an orthorhombic Gd2TiO5(210) slab (top layer 3 O, then O, from the bulk band edges) was studied in HSE06, where its electron affinity χ equals 2.05 eV.

a ZnScInS4(110) slab (Imma) (top layer a half layer of Zn, then ScInS4, from the bulk band edges) was studied in HSE06, where its electron affinity χ equals 4.38 eV.

Within HSE06, a CuTaS3(102) slab (Pnma) (top layer Cu, then S, S, S, Ta, Ta, S and Cu, from the bulk band edges) is found to have an electron affinity χ of 4.38 eV.

a C4H4CdN4O6(001) slab (P2_1/c) (top layer O (out of CHO), then O, N (out of HN), O (out of HO) and O, from the bulk band edges) was studied in HSE06, where its electron affinity χ equals 5.02 eV.